Calculated properties

[Sn(NO3)(OH)3(H2O)2] species in an aqueous medium, octahedral, singlet, ligand bound by 1 O; ligand, in any protonation state: nitrate / ωB97M-V/SMD//B3LYP-D4 with no outer waters / IAO partial charge of Sn: 1.97 e / IAO charge on the NO3 ligand: -0.72 e / IAO group charge averaged over the hydroxide ligands: -0.55 e / average intrinsic atomic orbital (IAO) charge per coordinated water molecule: 0.19 e / intrinsic atomic orbital (IAO) charge of the most positive hydrogen: 0.449 e
the reaction cyclo[CH2CH2CHCHCH2CHCHCH]* + O* → cyclo[CH2CHCHCHCH2CHCHCH]* + OH* on Rh(111) / RPBE//rev-vdW-DF2 (remark: not checked against measurements) / Δ_rE for separately adsorbed species: 0.05 eV
amorphous In-Ga-Zn-O (In:Ga:Zn = 5:1:3), O atom (bonded to 3 In and 1 Ga; 3.43 Å from the defect) at an O vacancy (charge 0; the missing O was bonded to 2 In, 1 Ga and 1 Zn; nearest metals Ga at 1.7 Å, Zn at 1.7 Å, In at 2.5 Å, In at 3.0 Å and Ga at 3.5 Å) / r2SCAN (remark: such values missed their lab check; a learned potential made the glass) / C_Q(¹⁷O): 2.30 MHz / η (EFG): 0.56
otherwise H-terminated AlN(0001), reaction Cl* → Cl(g) (desorption of a radical) at a surface Al atom, 0.75 ML H coverage, H on an adjacent Al, 1.00 nm² surface cell / r2SCAN+rVV10 / length of the Al-Cl bond before it breaks: 2.11 Å